DFT results

Calculations on Bi₄P₂Te₃ (space group P3̄m1, #164) with rev-vdW-DF2 yield a formation energy of -0.07 eV per atom.

Calculations on a (112̄0)-oriented surface of AlSbO₃ (space group R3m, #160) with r2SCAN yield a surface energy of 1.07 J/m².

Calculations on Ba on the Rb site in Rb₄SeBr₂ (space group I4₁/amd, #141) with a hydrogen-like model (on r2SCAN+rVV10's band mass) (remark: a hydrogen-like estimate) yield a defect's deepest level by HSE06, from the nearer band edge of 0.17 eV and a dopant donor level below the conduction-band bottom, by HSE06 of 0.17 eV.

Calculations on a (1 1 0)-oriented surface of La₄Mg (space group I4/mmm, #139) with r2SCAN+rVV10 yield a work function of 2.98 eV.

With r2SCAN, we obtain for Sr2Ag6In (space group P-3m1) a volume of 23.2 Å³ per atom.

Calculations on AgMnF6 (space group P-1) with r2SCAN+U yield a calculated least direct gap of 0.66 eV.

With r2SCAN, we obtain for ZnRu₂O₆ (space group P4₂/mnm, #136) a bulk modulus of 211 GPa.

Calculations on Ba₂La₂O₅ (space group Pnma, #62) with r2SCAN yield a formation energy of -3.21 eV per atom.

Calculations on Gd(OH)S (space group P2₁/m, #11) with r2SCAN yield a net magnetic moment of 0.00 μB per atom.

Calculations on Zr5Ge2 (space group C2/c) with r2SCAN yield an adsorption energy of H by r2SCAN of -1.23 eV.

With r2SCANh, we obtain for zinc-blende AlSb a net magnetic moment of 0.00 μB per atom.

Calculations on a neutral N vacancy in Ba₂TaN₃ (space group C2/c, #15) with r2SCAN yield a change of the net moment by a vacancy of 1 μB.

Experiment gives Co (Fm-3m) a mean surface energy of 1.95 J/m² (solid at melting point). With r2SCAN+rVV10, we obtain for Co (space group Fm3̄m, #225) an elongation of the equilibrium shape of 1, a flatness of the equilibrium shape of 1, a share of the equilibrium shape on its main form of face of 44 %, a mean surface energy of the equilibrium shape of 2.855 J/m², a formation energy of a 5 nm particle of 0.241 eV per atom and a sphericity of the equilibrium shape of 0.95.

Calculations on a (1 1 1)-oriented surface of Y₄Pd₁₂P (space group Im3̄m, #229) with RPBE yield an adsorption energy of C by RPBE of 2.52 eV.

Calculations on Cd₇Zn₈GeSe₈S₈ (space group P1, #1) with r2SCAN yield a formation energy of -0.74 eV per atom.

Calculations on the (110) surface of Bi2WO6 (space group Aea2) with r2SCAN (remark: a learned potential puts a cut that couldn't be used 0.12 J/m² lower) yield a semilocal electron affinity of 3.47 eV and a semilocal ionisation energy of 6.21 eV.

Calculations on InAl2Sb3 (space group Cc) with r2SCAN yield a density of 4.74 g/cm³, an energy above competing phases of 3 meV/atom and a cohesive energy of 3.13 eV/atom.

With LDA, we obtain for ScHf₅N₆ (space group C2/m, #12) a bulk modulus of 290 GPa.

With r2SCAN, we obtain for Nb₂Be₁₇ (space group R3̄m, #166) a net magnetic moment of 0.00 μB per atom.

Calculations on Y₅Pd₂Te₂ (space group Cmce, #64) with r2SCAN yield a volume of 26.5 Å³ per atom.

With r2SCAN, against HSE06's band edges, we obtain for an interstitial Na atom in delta′-SrSiO₃ (space group P2₁/c, #14) a defect's donor level, below the conduction-band bottom of 0.57 eV and a defect's deepest level, from the nearer band edge of 0.57 eV.

Calculations on CaMgSb (space group P4/nmm, #129) with r2SCAN+rVV10 yield a density of 3.87 g/cm³, an energy above competing phases of 169 meV/atom, a cohesive energy of 2.99 eV/atom and a states at Fermi level of 0.42 per eV per atom.

Calculations on the (0001) surface of Y2Co3Si (space group R-3m) (no spin) with PBEsol yield a surface energy of 1.71 J/m².

With r2SCAN+rVV10, we obtain for CdAsO₂Cl (space group P2₁/m, #11) a calculated band gap of 3.07 eV.